Calculated properties

At the r2SCAN + SOC level, p-type carriers in Ba1 F7 P1 [P-1] shows an absolute Seebeck coefficient S(T = 900 K) at doping level N = 1e+18 cm⁻³ of 769 μV/K, an absolute Seebeck coefficient S(T = 900 K) at doping level N = 1e+19 cm⁻³ of 571 μV/K, an absolute Seebeck coefficient S(T = 900 K) at doping level N = 1e+20 cm⁻³ of 372 μV/K and an absolute Seebeck coefficient S(T = 900 K) at doping level N = 1e+21 cm⁻³ of 170 μV/K.

At the r2SCAN+U level, MgNiFe4O8 [C2/m] (at 600 K) shows a 100 × F_cubic/F_harmonic at classical thermal displacements of 23, a 100 × τ_4ph⁻¹/τ_total⁻¹ for heat-carrying modes of 7 and an off-diagonal contribution to lattice thermal conductivity in percent of 6.

According to r2SCAN+rVV10, Li2C2O2N8·4H2O [P-1] (remark: without LO-TO splitting) has a top zone-centre optical mode of 3629 cm⁻¹.

According to HSE06 + SOC, ordered Hg0.25Cd0.75Te [P-43m] has a thermoelectric power of the undoped crystal at 600 K of -485 μV/K and a thermoelectric power of the undoped crystal at 900 K of -316 μV/K.